Computed values

crystal & symmetry & method & remark & result \\
\hline
MnZnSi & P4/nmm & HSE & not the ground state; doubtful: the cell isn't fully relaxed & cell volume per atom 15.7 Å^3/atom \\
TiIr2 & Cmmm & HSE & - & lowest zone-center optical phonon frequency (negative if imaginary) 86.37 cm⁻¹ \\